DFT results

| compound | case | functional | remark | result |
|---|---|---|---|---|
| a Ga dangling bond (backed by three As) near the interface of HfO2 on GaAs(110) | 1.0 Å into the GaAs from interface 1, the upper (110) face of GaAs against HfO2, total charge 0, reaction: Ga-H → bare Ga + H in a nearby bond | RPBE | one path at one site in one model; the bonds that change differ from those named; not checked against measurements | activation energy of the forward reaction 1.58 eV; activation energy for the reverse reaction, Ea,r 0.62 eV; energy difference between final and initial states, E_f − Ei 0.97 eV |
| a regular Si-N bond near the interface of nitrided SiO2 on the polar faces of 4H-SiC | 1.6 Å into the amorphous SiO2 from interface 1, the Si face, (0001), of 4H-SiC against nitrided SiO2, total charge 0, reaction: Si-N + HF → Si-F + H-N | DFT (r2SCAN) | one path at one site in one model; may include a change elsewhere in the stack; not checked against measurements | activation energy of the forward reaction 1.21 eV; activation energy for the reverse reaction, Ea,r 1.32 eV; energy difference between final and initial states, E_f − Ei -0.10 eV |
| SiO2 on Si0.75Ge0.25(110) strained to Si | Si dangling bond (backed by three Si, a centre of the Pb family) near the interface, 0.7 Å into the Si0.75Ge0.25 from interface 2, total charge 0, reaction: Si• + HF → Si-F + H | RPBE | one path at one site in one model; the released atom ends up bonded, not free; not checked against measurements | activation energy of the forward reaction 0.79 eV; activation energy for the reverse reaction, Ea,r 1.13 eV; energy difference between final and initial states, E_f − Ei -0.34 eV |
| a Ga dangling bond (backed by two As and one O) near the interface of Al2O3 on cation-terminated In0.5Ga0.5As(001) | 0.5 Å into the In0.5Ga0.5As from interface 1, the upper cation-terminated (001) face of In0.5Ga0.5As against Al2O3, total charge 0, reaction: among the atoms of Ga-H + HCl, a step that breaks Cl-H and forms In-Cl, Al-O and H-H | HISS | one path at one site in one model; a more direct path may be much lower; the H2 is bound to the site; an end point may not be fully relaxed; not checked against measurements | activation energy of the forward reaction 0.13 eV |
| regular Al–O bond near the Al2O3/Ge(001) interface | 0.9 Å into the amorphous Al2O3 from interface 1, the upper (001) face of Ge against Al2O3, total charge 0, reaction: Al-O + H2O → Al-OH + H-O | r2SCAN+rVV10 | one path at one site in one model; an end point may not be fully relaxed; more than one step, with one saddle converged; the path dips below its start; not checked against measurements | activation energy of the forward reaction 0.56 eV |
| DB_In (back bonds to 2 P + 1 O) near the Al2O3/InP interface on the In-terminated (001) face of InP | 0.5 Å into the InP from interface 1, the upper cation-terminated (001) face of InP against Al2O3, total charge 0, reaction: In• + HCl → In-Cl + H | HISS | one path at one site in one model; the released atom ends up bonded, not free; a higher saddle may be missing; not checked against measurements | activation energy of the forward reaction 0.78 eV |
| N vacancy near the interface of Al0.25Ga0.75N strained in-plane to the GaN(0001) lattice | 3.5 Å into the Al0.25Ga0.75N from interface 1, the Ga face, (0001), of GaN against Al0.25Ga0.75N, total charge +2, reaction: H in the N vacancy → the vacancy + H on a nearby anion | HISS | one path at one site in one model; not checked against measurements | activation energy of the forward reaction 2.53 eV; activation energy for the reverse reaction, Ea,r 1.00 eV; energy difference between final and initial states, E_f − Ei 1.53 eV |
| near-interface V_O, SiO2 on the polar faces of Al0.25Ga0.75N | 1.1 Å into the amorphous SiO2 from interface 2, the N face, (000-1), of Al0.25Ga0.75N against SiO2, total charge 0, reaction: Si-Si + a free H atom → Si• + H-Si, or a bridge of H | hybrid DFT (HSE06) | one path at one site in one model; not checked against measurements | activation energy of the forward reaction 0.63 eV; activation energy for the reverse reaction, Ea,r 1.70 eV; energy difference between final and initial states, E_f − Ei -1.07 eV |
| O DB with two Al back bonds near the amorphous Al2O3/monolayer WSe2 interface | 1.3 Å into the amorphous Al2O3 from interface 1, total charge 0, reaction: O-H → bare O + H on a nearby anion | r2SCAN+rVV10 | one path at one site in one model; may include a change elsewhere in the stack; not checked against measurements | activation energy of the forward reaction 0.57 eV; activation energy for the reverse reaction, Ea,r 0.49 eV; energy difference between final and initial states, E_f − Ei 0.08 eV |
| normal As-As bond close to the interface between Al2O3 and the As-terminated GaAs(001) surface | 1.0 Å into the GaAs from interface 1, the upper As-terminated (001) face of GaAs against Al2O3, total charge 0, reaction: As-As + NH3 → As-NH2 + H-As | HISS | one path at one site in one model; not checked against measurements | activation energy of the forward reaction 2.32 eV |
| N-vacancy defect near the interface between Al2SiO5 and GaN(0001) | 6.2 Å into the GaN from interface 2, the N face, (000-1), of GaN against Al2SiO5, total charge +2, reaction: H in the N vacancy → the vacancy + H on a nearby anion | DFT (r2SCAN) | one path at one site in one model; not checked against measurements | activation energy of the forward reaction 2.25 eV |
| V_O near the Si4O5N2/Si(001) interface | 1.9 Å into the amorphous Si4O5N2 from interface 1, total charge 0, reaction: Si-Si + HF → Si-F + H-Si | r2SCAN+rVV10 | one path at one site in one model; not checked against measurements | activation energy of the forward reaction 0.61 eV; activation energy for the reverse reaction, Ea,r 2.20 eV; energy difference between final and initial states, E_f − Ei -1.58 eV |
| regular Al-O bond near the interface of Al2O3 on GaN(0001) | 1.1 Å into the amorphous Al2O3 from interface 2, the N face, (000-1), of GaN against Al2O3, total charge 0, reaction: Al-O + H2 → Al-H + H-O | r2SCAN+rVV10 | one path at one site in one model; not checked against measurements | activation energy of the forward reaction 1.77 eV; activation energy for the reverse reaction, Ea,r 0.32 eV; energy difference between final and initial states, E_f − Ei 1.45 eV |
| missing oxygen atom near the interface of o-Hf0.5Zr0.5O2(100) on a-Al2O3 | 5.9 Å into the orthorhombic Hf0.5Zr0.5O2 from interface 1, total charge 0, reaction: among the atoms of the O vacancy + H2, a step that breaks Zr-H and Hf-H and forms Hf-H | r2SCAN+rVV10 | one path at one site in one model; a more direct path may be much lower; the start was held apart, and is no minimum; a doubtful saddle; no saddle lies above both ends; not checked against measurements | activation energy of the forward reaction 0.00 eV |
| ordinary Zr-O bond near the o-phase Hf0.5Zr0.5O2(100)/a-SiO2 interface | 0.6 Å into the orthorhombic Hf0.5Zr0.5O2 from interface 1, total charge 0, reaction: Zr-O + H2O → Zr-OH + H-O | HISS | one path at one site in one model; a route with other bond changes is lower; not checked against measurements | activation energy of the forward reaction 0.31 eV; activation energy for the reverse reaction, Ea,r 0.78 eV |